monoclinic HfO2 [No. 14], Hf-site Os (Os_Hf), charge -1, spin 1/2, about C1 symmetry, nucleus: O with 3 Hf at 2.12 to 2.26 Å and 1 Os at 2.18 Å, 2.18 Å from the atom with the most spin | HSE | ¹⁷O A_iso -9.22 MHz | ¹⁷O anisotropic hfi parameter (A∥ − a)/2 -3.59 MHz | ¹⁷O CQ -2.41 MHz | quadrupolar asymmetry parameter ηQ 0.38 | Voronoi spin population of the atom 0.020 electrons | site-projected net spin of s character (PAW sphere) 0.001 electrons